At the HSE06//r2SCAN+rVV10 level, the reaction Cl(g) → Cl(surface) on Si(100)-p(2×2) + 8.5 Cl/nm², adsorbed on the bare buckled-dimer surface (in-plane supercell area: 1.18 nm2) (remark: r2SCAN+rVV10 missed its lab check on metals; a rebuilt layer, which a real surface needn't reach) shows a mean energy of reaction for building up this coverage from zero of -3.56 eV.

According to RPBE//r2SCAN+rVV10, the reaction F(g) → F(surface) on initially bare Cu(111), after adsorbing 1.5 F per nm² (0.66 nm² cell) (remark: r2SCAN+rVV10 missed its lab check) has a mean energy of reaction for building up this coverage from zero of -3.41 eV.

According to HSE06//r2SCAN+rVV10, the reaction HCl(g) → HCl(surface, split or whole) on hydroxylated (-111) surface of monoclinic HfO2 (2.3 μ1-OH and 2.3 bridging OH per nm²) with 1.5 HCl per nm² adsorbed (in-plane supercell area: 1.31 nm2) (remark: not checked against measurements) has a mean energy of reaction for building up this coverage from zero of -1.63 eV and an incremental reaction energy, averaged from 0.8 per nm² up to this coverage of -1.58 eV.

At the RPBE//r2SCAN+rVV10 level, the reaction 1/2 N2(g) → N(surface) on aluminum (111) surface, bare before adsorption, with 7.3 × 10¹⁴ N atoms/cm² adsorbed (in-plane supercell area: 0.83 nm2) (remark: r2SCAN+rVV10 missed its lab check; a rebuilt layer, which a real surface needn't reach) shows a mean energy of reaction for building up this coverage from zero of -1.09 eV and an incremental reaction energy, averaged from 4.8 per nm² up to this coverage of -1.31 eV.

According to rev-vdW-DF2//r2SCAN+rVV10, the reaction HF(g) → HF(surface, split or whole) on (101) surface of α-cristobalite SiO2 at an initial F coverage of 4.9 nm⁻² and an added HF coverage of 1.2 nm⁻² (in-plane supercell area: 1.63 nm2) (remark: not checked against measurements; a rebuilt layer, which a real surface needn't reach) has a mean energy of reaction for building up this coverage from zero of -0.39 eV and an incremental reaction energy, averaged from 0.6 per nm² up to this coverage of -0.39 eV.

At the HSE06//r2SCAN+rVV10 level, the reaction NH2(surface) + HF(g) → F(surface) + NH3(g) on AlN(0001) with a mixed termination of 75% Al–NH2 and 25% Al–NH3, after F replaces 1.0 × 10¹⁴ NH2 per cm² (in-plane supercell area: 1.00 nm2) (remark: not checked against measurements; the polar slab has an unscreened field) shows a mean energy of reaction for building up this coverage from zero of -1.76 eV.

At the (RPA+rSE)@PBEsol//r2SCAN+rVV10 level, the reaction HCl(g) → HCl(surface, split or whole) on β-Si3N4(10-10) with 4.5 HCl/nm² adsorbed on the bare surface (in-plane supercell area: 1.32 nm2) (remark: not checked against measurements; a rebuilt layer, which a real surface needn't reach) shows a mean energy of reaction for building up this coverage from zero of -3.63 eV.